With rev-vdW-DF2//r²SCAN+rVV10, we obtain for the reaction Ru(tmm)(CO)3 → Ru(tmm)(CO)2* + CO* (Ru(tmm)(CO)3 = tricarbonyl(trimethylenemethane)ruthenium) at a full inhibitor layer of octylphosphonic acid (bound by OctPO3H2 → PC8H18O3* + ½ H2; 5.7 per nm²) on clean Ru(0001) (A = 1.57 nm² per cell) (remark: not checked against measurements; a surface atom is drawn up, over an unknown barrier; an inhibitor lifts off the surface, over an unknown barrier; includes a rearrangement of the surface; other bonds change too; the top may be a constrained point on the way into the layer) an energy of the transition state with respect to the separated reactants of 7.46 eV and a ΔE‡ shift of the TS level by the inhibitor (inhibited − uninhibited, best site on each) of 10.80 eV.
With r²SCAN+rVV10, we obtain for the reaction Ru(C5H5)* + H2 → RuH* + CpH on O-Ru(C5H5)*-bearing amorphous Al2O3 (7.2 OH per nm²) from O-H* + Ru(C5H5)2 → O-Ru(C5H5)* + C5H6 (A = 1.11 nm² per cell) (remark: one patch of a glass that a learned potential made; the slab has a lower form) a Bader atomic charge of the Ru atom taking part in the reaction, at the transition state of 0.82 e.
With r²SCAN+rVV10, we obtain for the reaction [C5H14NSi]* + Y(MeCp)3 → MeCp* + [C5H14NSi]Y(MeCp)2* (Y(MeCp)3 = tris(methylcyclopentadienyl)yttrium) at a full inhibitor layer of (dimethylamino)trimethylsilane (bound by SiMe3(NMe2) → SiC5H14N* + ½ H2; 2.0 per nm²) on bare W(110) (1.48 nm² cell) (remark: not checked against measurements; from a constrained structure, not a true saddle) an energy of the transition state with respect to the separated reactants of 1.09 eV and an activation barrier relative to the adsorbed state of 1.86 eV.
Calculations on the reaction Hf(NMe2)4 → HfC8H24N4(H)* (in which the surface's O-H bond parts, with what it took from the surface in brackets; Hf(NMe2)4 = tetrakis(dimethylamido)hafnium) at a full inhibitor layer of FC6H4NH2 (bound by FC6H4NH2 + OH* → C6H5NF* + H2O; 3.3 per nm²), less one molecule per cell, on a-HfO2 (6.7 OH/nm²) (cell footprint 1.19 nm², gas pressure set to 10 Pa) with transition-state theory on rev-vdW-DF2//r²SCAN+rVV10 (remark: not checked against measurements; from a constrained structure, not a true saddle; one patch of a glass that a learned potential made; with estimated vibrations) yield a log10[k(250 °C)/s⁻¹] for the adsorbed precursor state reacting of 10.4.
With rev-vdW-DF2//r²SCAN+rVV10, we obtain for the reaction Ru(chd)(CO)2* + H2 → RuH(CO)2(chd·H)* (and then RuC8H10O2 leaves to the gas) on TiN(111), with a full layer of O in the places of the next N, and H on one O in three, carrying the product of Ru(chd)(CO)3 → Ru(chd)(CO)2* + CO (A = 0.93 nm² per cell) (remark: not checked against measurements) a reaction energy with the products still adsorbed, referenced to the separated reactants of -0.41 eV, a ΔE_rxn (separated reactants → separated products) of 0.42 eV and a desorption energy E_des of the gas-phase product of 0.83 eV.
Calculations on the reaction F* + Hf(MeCp)2Me(OMe) → Me* + Hf(MeCp)2F(OMe) (Hf(MeCp)2Me(OMe) = methoxo(methyl)bis(methylcyclopentadienyl)hafnium) on amorphous SiO2 with 4.1 F per nm² (1.45 nm² cell) with r²SCAN+rVV10 (remark: one patch of a glass that a learned potential made; the slab has a lower form) yield a Bader atomic charge of the Si atom taking part in the reaction, at the transition state of 3.30 e, a Bader atomic charge of the F atom taking part in the reaction, at the transition state of -0.89 e, a Bader atomic charge of the Hf atom taking part in the reaction, at the transition state of 2.31 e and a Bader atomic charge of the C atom taking part in the reaction, at the transition state of -0.60 e.
With transition-state theory on rev-vdW-DF2//r²SCAN+rVV10, we obtain for the reaction HfCp2Me2 → HfC11H13* + CH3* (HfCp2Me2 = bis(cyclopentadienyl)dimethylhafnium) at a full inhibitor layer of pyridine (bound by pyridine → C5H4N* + ½ H2; 4.7 per nm²), less one molecule per cell, on clean Cu(111) (cell footprint 1.48 nm², gas pressure set to 10 Pa) (remark: not checked against measurements; a surface atom is drawn up, over an unknown barrier; from a constrained structure, not a true saddle; with estimated vibrations) a log10[k(250 °C)/s⁻¹] for the adsorbed precursor state reacting of -24.5.
Calculations on the reaction Mo(CO)6 → Mo(CO)5* + CO* at a full inhibitor layer of butyltrihydroxysilane (bound by Si(nBu)(OH)3 → SiC4H11O3* + ½ H2; 5.2 per nm²), less one molecule per cell, on clean Mo(110) (cell footprint 1.54 nm², gas pressure set to 10 Pa) with transition-state theory on rev-vdW-DF2//r²SCAN+rVV10 (remark: not checked against measurements; from a constrained structure, not a true saddle; the reference layer relaxed to a lower form; with estimated vibrations) yield an activation energy for reaction out of the adsorbed state from the Arrhenius equation at 250 °C of 4.44 eV, a log10[k(250 °C)/s⁻¹] for the adsorbed precursor state reacting of -33.9 and a log10 γ (γ = reaction probability per collision) at 250 °C of -47.7.